DFT results

Formula & Symmetry & Theory & Result \\
\hline
BaCoNd$_{2}$S$_{5}$ & I4/mcm & DFT (r2SCAN) & C$_{11}$ 109 GPa; C$_{12}$ 49.2 GPa; C$_{13}$ 41.8 GPa; C$_{33}$ 121 GPa; C$_{44}$ 37.8 GPa; C$_{66}$ 42.9 GPa \\
NdTbCl3 & C2/m & r2SCAN+rVV10 & V/N 27.0 Å3/atom \\
GeO$_{6}$Te$_{2}$ & P2$_{1}$/c & DFT (r2SCAN) & electron DOS mass m$_{de}$ 4.6 m0; effective DOS N$_{c}$ (T = 300 K) 2.5e+20 cm⁻³; energy offset of the second conduction band from the first 0.00 eV; effective mass of holes 3.0 m0; valence-band density-of-states effective mass 4.2 m0; hole effective density of states (Nv) at 300 K 2.2e+20 cm⁻³ \\
As$_{2}$CuY & I4/mmm & DFT (r2SCAN) & N_4d(E$_{F}$) of Y in states/(eV·Y atom) 0.12; N_3d(E$_{F}$) of Cu in states/(eV·Cu atom) 0.093; N_4s(E$_{F}$) of As in states/(eV·As atom) 0.019; N_4p(E$_{F}$) of As in states/(eV·As atom) 0.23 \\
Rb4OTe & Cmcm & r2SCAN+rVV10 & average Bader charge of Rb 0.75 e; average Bader charge of O -1.49 e; average Bader charge of Te -1.49 e \\
NbRhRuZn & F$\bar{4}$3m & DFT (r2SCAN) & CIELAB lightness L* 78; a* 3; colour coordinate b* -5; chroma (C*$_{ab}$) 6 \\
C$_{4}$H$_{14}$Al$_{2}$N$_{2}$O$_{10}$P$_{2}$ & P2$_{1}$/c & r2SCAN+rVV10 & dE_g/dP 125 meV/GPa; calculated bandgap volume deformation potential α$_{V}$ -3.65 eV; calculated slope of the minimum direct gap vs. ln(V/V$_{0}$) -3.65 eV; bulk modulus of elasticity 29.3 GPa \\
Co$_{3}$Si & Cmcm & DFT (r2SCAN) & C$_{11}$ 337 GPa; C$_{12}$ 217 GPa; C$_{13}$ 181 GPa; C$_{22}$ 321 GPa; C$_{23}$ 118 GPa; C$_{33}$ 368 GPa \\
CoGeTm & Pnma & DFT (r2SCAN) & absolute value of the nuclear quadrupole coupling constant of germanium 19.4 MHz; highest ν$_{NQR}$(Ge) 3.12 MHz \\
C$_{20}$H$_{22}$CdN$_{8}$O$_{6}$ & P$\bar{1}$ & r2SCAN+rVV10 & C$_{11}$ 33.1 GPa; C$_{12}$ 11.6 GPa; C$_{13}$ 12.9 GPa; C$_{22}$ 19.9 GPa; C$_{23}$ 12.5 GPa; C$_{33}$ 16.4 GPa \\
Ho$_{3}$PaRb$_{3}$S$_{8}$ & R$\bar{3}$m & r2SCAN+rVV10 & conduction-band effective mass parallel to the ab plane 0.76 m0; m$_{e}$*[001] 0.80 m0 \\
Cl$_{8}$Li$_{2}$OsSr & P$\bar{1}$ & r2SCAN+rVV10 shifted to the HSE06 gap & refractive index n for 589 nm light polarised at 3° to the c axis 1.89; n (λ = 589 nm, E at 46° to b) 1.95; index of refraction at 589 nm along a principal axis tilted 41° from a 2.14 \\
AsB$_{2}$Ba$_{2}$F$_{18}$H$_{3}$ & P6$_{3}$/mmc & DFT (r2SCAN) & dE_g/dP -48.4 meV/GPa; calculated bandgap volume deformation potential α$_{V}$ 1.36 eV; calculated slope of the minimum direct gap vs. ln(V/V$_{0}$) 1.36 eV; bulk modulus of elasticity 28.2 GPa \\
CoGeNb & F$\bar{4}$3m & DFT (r2SCAN) & shear modulus 108 GPa; Young's modulus of elasticity 274 GPa; Poisson's ratio σ 0.27; ρ 8.18 g/cm³; bulk modulus of elasticity 195 GPa; Ranganathan–Ostoja-Starzewski anisotropy index 0.00 \\
AlCo$_{4}$Fe$_{3}$ & P4/mmm & DFT (r2SCAN) & wavelength at the reflectance minimum 450 nm; R at the reflectance dip 54 % \\
CsCuGd$_{2}$S$_{4}$ & Cmcm & r2SCAN+rVV10 & average electron effective mass 0.75 m0 \\
C$_{10}$H$_{20}$O$_{2}$Si & P$\bar{1}$ & r2SCAN+rVV10 & average electron effective mass 1.50 m0 \\
BaCuTe$_{3}$V & Cmcm & r2SCAN+rVV10 & ΔH$_{f}$ -0.92 eV/atom \\
AgBi$_{2}$In$_{3}$ & Cmcm & r2SCAN+rVV10 & V/N 27.1 Å3/atom \\
RbYbSiS4 & P212121 & r2SCAN+rVV10 & ΔH$_{f}$ -1.53 eV/atom \\
double perovskite Ba$_{2}$MgO$_{6}$U & - & r2SCAN shifted to the HSE06 gap with spin–orbit coupling & refractive index extrapolated to infinite wavelength 1.98; high-frequency dielectric constant ε$_{∞}$ 3.93; n at 589 nm 2.02; V-number 34; optical absorption edge at 1 μm⁻¹ (direct transitions only) 3.87 eV; calculated absorption onset relative to the band gap 0.23 eV \\
CoO$_{8}$P$_{2}$Sr$_{2}$ & P2$_{1}$/c & r2SCAN+U shifted to the HSE06 gap & n$_{b}$(589 nm) 1.67; index of refraction at 589 nm along a principal axis tilted 39° from a 1.67; refractive index n for 589 nm light polarised at 46° to the c axis 1.68 \\
C12H8MoN2O4Zn & P21/m & r2SCAN+rVV10 & average Bader charge of N -1.35 e; average Bader charge of H 0.10 e; average Bader charge of Zn 1.39 e; average Bader charge of Mo 2.70 e; average Bader charge of C 0.17 e; average Bader charge of O -1.07 e \\
Na$_{2}$Se$_{3}$Tl$_{2}$ & C2/m & r2SCAN+rVV10 shifted to the HSE06 gap & optical absorption edge at 10 μm⁻¹ (direct transitions only) 1.27 eV; maximum theoretical PV efficiency for a 0.5-micrometer-thick absorber (direct absorption only) 21.3 % \\
K2YbCuCl6 & Fm-3m & r2SCAN+rVV10 & absolute value of the nuclear quadrupole coupling constant of copper 2.14 MHz; highest ν$_{NQR}$(Cu) 1.07 MHz; principal EFG component V$_{zz}$ at the Cl site 6.93 ×10²¹ V/m²; Cl quadrupolar asymmetry parameter η$_{Q}$ 0.04; absolute value of the nuclear quadrupole coupling constant of chlorine 13.7 MHz; highest ν$_{NQR}$(Cl) 6.85 MHz \\
C$_{20}$H$_{16}$MnN$_{6}$O$_{10}$ & P$\bar{1}$ & r2SCAN+rVV10 & bulk modulus K 20 GPa \\
AuGa$_{2}$La$_{3}$ & P4/mmm & DFT (r2SCAN) & average atomic basin volume of lanthanum from Bader analysis 24.1 Å3; average atomic basin volume of gold from Bader analysis 30.6 Å3; average atomic basin volume of gallium from Bader analysis 29.1 Å3 \\
As$_{2}$BiTeY$_{4}$ & P2/m & r2SCAN+rVV10 & CIELAB lightness L* 64; a* 2; colour coordinate b* -3; chroma (C*$_{ab}$) 4 \\
HgI$_{2}$Mg & R$\bar{3}$m & r2SCAN+rVV10 & d$_{NN}$(Mg–I) 2.90 angstrom; d$_{NN}$(Hg–I) 3.84 angstrom \\
Mg$_{2}$MoO$_{6}$Sc & P1 & r2SCAN+U & d$_{NN}$(Mo–O) 1.84 angstrom; d$_{NN}$(Mg–O) 2.00 angstrom; d$_{NN}$(Sc–O) 2.01 angstrom \\
In$_{5}$LiY$_{6}$ & Cmmm & DFT (r2SCAN) & interband contribution to ε$_{2}$ at 0.5 eV 26; interband contribution to ε$_{2}$ at 0.75 eV 18; interband contribution to ε$_{2}$ at 1 eV 24; interband contribution to ε$_{2}$ at 1.25 eV 35; interband contribution to ε$_{2}$ at 1.5 eV 33; interband contribution to ε$_{2}$ at 2 eV 23 \\
Ga$_{2}$Ge$_{3}$Sr$_{2}$ & Cmcm & DFT (r2SCAN) & principal EFG component V$_{zz}$ at the Ga site -2.71 ×10²¹ V/m²; Ga quadrupolar asymmetry parameter η$_{Q}$ 0.18; absolute value of the nuclear quadrupole coupling constant of gallium 11.2 MHz; highest ν$_{NQR}$(Ga) 5.63 MHz \\